First-principles data

We ran HSE06 on Mg2ZrTi [P4mm] (remark: without LO-TO splitting) and found that its top zone-centre optical mode is 259 cm^-1. We ran HISS+SOC on RbHgScF6 [P312] (remark: without LO-TO splitting) and found that its top zone-centre optical mode is 488 cm^-1.